Simulation summary

amorphous SiOₓ with x = 1.75 (modelled as Si40O70), one HF molecule by rev-vdW-DF2 on r2SCAN+rVV10 geometries (remark: not checked against measurements; the glass is a bond-switching model) → solution energy at the lowest site (from the free gas, negative if bound, median over 5 cells) -0.45 eV